Calculated properties

Q: What does HSE give for the (001) face of orthorhombic Ca₃FeN₃ (Cmcm) (d_slab = 12.4 Å) (remark: doubtful: the gap is so narrow that the bands may be crossed or inverted)?
A: The calculated energy band gap is 0.03 eV.

Task: estimate the HSE12 result for the (100) face of tetragonal LaIrRhSnP (P4/nmm) (d_slab = 4.1 Å).
Answer: calculated energy band gap 0.00 eV

Q: What does r2SCAN+D3(BJ) give for monoclinic HfTeSe₄ (C2/m)?
A: The calculated energy band gap is 0.78 eV.

Q: What does HSE give for hexagonal WCo (P6₃/mmc)?
A: The calculated energy band gap is 0.00 eV.

Q: What does HSE give for the (10-10) face of hexagonal Mg₃Ru₂PtSn₃ (P-62m) (d_slab = 12.9 Å)?
A: The calculated energy band gap is 0.00 eV.

Task: estimate the GGA-PBEsol result for tetragonal CaBi₂F₈ (I4/mmm).
Answer: calculated energy band gap 3.69 eV

Task: estimate the PBEsol+DMFT result for the (100) face of tetragonal Hf₂TiGa₂ (P4/mbm) (d_slab = 6.9 Å).
Answer: calculated energy band gap 0.00 eV

Q: What does HSE give for the (11-20) face of rhombohedral Co₂NiAl₄ (R3m) (d_slab = 6.8 Å)?
A: The calculated energy band gap is 0.00 eV.

Q: What does HSE06+D3(BJ) give for a two-dimensional crystal of monoclinic Hf₃TaS₂Se₆ (P2/m) (2L)?
A: The calculated energy band gap is 0.00 eV.

Task: estimate the DFT-LDA result for YInGaN3 (P21).
Answer: calculated energy band gap 1.70 eV

Task: estimate the rev-vdW-DF2 result for monoclinic VPt₂S₃Se₃ (Cm).
Answer: calculated energy band gap 0.00 eV

Task: estimate the HSE result for the (010) surface of Ta3NbV (C2/m) (4.5 Å film).
Answer: calculated energy band gap 0.00 eV